Q: What does r2SCAN give for Ca3MgNi8 (R3m)?
A: The single-crystal elastic constant C11 is 180 GPa, the single-crystal elastic constant C12 is 75.6 GPa, the single-crystal elastic constant C13 is 69.0 GPa, the single-crystal elastic constant C33 is 185 GPa, the single-crystal elastic constant C44 is 46.5 GPa and the single-crystal elastic constant C14 is -8.6 GPa.

Task: estimate the r2SCAN result for Ba2Ca3Al5Si5 (P-6m2).
Answer: single-crystal elastic constant C11 138 GPa, single-crystal elastic constant C12 47.4 GPa, single-crystal elastic constant C13 24.6 GPa, single-crystal elastic constant C33 69.7 GPa and single-crystal elastic constant C44 41.7 GPa

Task: estimate the r2SCAN+rVV10 result for C12H11CuIN3S2 (P-1).
Answer: single-crystal elastic constant C44 7.0 GPa, single-crystal elastic constant C55 7.5 GPa, single-crystal elastic constant C66 5.1 GPa, single-crystal elastic constant C14 0.0 GPa, single-crystal elastic constant C15 4.8 GPa and single-crystal elastic constant C16 2.5 GPa

Task: estimate the r2SCAN result for La2FeRhGe4 (Amm2).
Answer: single-crystal elastic constant C11 149 GPa, single-crystal elastic constant C12 63.3 GPa, single-crystal elastic constant C13 75.1 GPa, single-crystal elastic constant C22 154 GPa, single-crystal elastic constant C23 59.6 GPa and single-crystal elastic constant C33 145 GPa

Task: estimate the r2SCAN result for La6PtZn5 (Cmmm).
Answer: single-crystal elastic constant C44 23.8 GPa, single-crystal elastic constant C55 29.5 GPa and single-crystal elastic constant C66 17.8 GPa

Q: What does r2SCAN give for BaPt(PO4)2 (C2/m)?
A: The single-crystal elastic constant C46 is -12.4 GPa.

Q: What does r2SCAN give for Ca3Fe2N4 (Imm2)?
A: The single-crystal elastic constant C44 is 31.7 GPa, the single-crystal elastic constant C55 is 20.9 GPa and the single-crystal elastic constant C66 is 33.8 GPa.

Q: What does r2SCAN give for La3Y3MgS8 (R-3m)?
A: The single-crystal elastic constant C11 is 134 GPa, the single-crystal elastic constant C12 is 42.8 GPa, the single-crystal elastic constant C13 is 61.1 GPa, the single-crystal elastic constant C33 is 122 GPa, the single-crystal elastic constant C44 is 62.5 GPa and the single-crystal elastic constant C14 is -23.7 GPa.

Q: What does r2SCAN+U give for Y5W2O12 (C2/m)?
A: The single-crystal elastic constant C11 is 303 GPa, the single-crystal elastic constant C12 is 103 GPa, the single-crystal elastic constant C13 is 126 GPa, the single-crystal elastic constant C22 is 323 GPa, the single-crystal elastic constant C23 is 90.7 GPa and the single-crystal elastic constant C33 is 293 GPa.

Q: What does r2SCAN+U give for Na2MnP5O15 (P21/m)?
A: The single-crystal elastic constant C46 is -4.5 GPa.

Task: estimate the r2SCAN result for CrRu5 (Cm).
Answer: single-crystal elastic constant C44 175 GPa, single-crystal elastic constant C55 181 GPa, single-crystal elastic constant C66 167 GPa, single-crystal elastic constant C15 -16.6 GPa, single-crystal elastic constant C25 9.6 GPa and single-crystal elastic constant C35 4.4 GPa

Task: estimate the r2SCAN result for ZnSnP2O7 (P-1).
Answer: single-crystal elastic constant C11 69.6 GPa, single-crystal elastic constant C12 35.0 GPa, single-crystal elastic constant C13 14.2 GPa, single-crystal elastic constant C22 127 GPa, single-crystal elastic constant C23 30.0 GPa and single-crystal elastic constant C33 29.0 GPa